First-principles data

Within HSE06@PBE, the (110) face of AlSb (17.4 Å thick) is found to have an ionisation energy of 5.13 eV. When the (110) surface of AlSb (F-43m) is measured, the ionisation energy is 5.22 eV (single crystal, (110) face, 2e+17 carriers per cm³, 300 K, p-type, photoemission threshold). A neutral vacancy on the mercury sublattice (V_Hg) (site 3 of 3) in monoclinic ordered Hg₂Sn₀.₅Ge₀.₅Se₄ (C2, #5) (simulation box of 28 atoms) was studied in GGA-PBE, where its mean outward NN displacement Δr around the defect equals -0.309 Å and its largest host-atom relaxation distance equals 1.220 Å. The (112̄0) face of trigonal BeZn₂S₂Se (P3m1, #156) (3.7 Å thick) was studied in HSE06@PBE, where its theoretical E_g (direct) equals 4.300 eV. A neutral Si-on-Pd antisite in PdNiSi4 (R-3m) (24-atom cell) was studied in GGA-PBEsol, where its mean outward NN displacement Δr around the defect equals 0.009 Å and its largest host-atom relaxation distance equals 0.028 Å.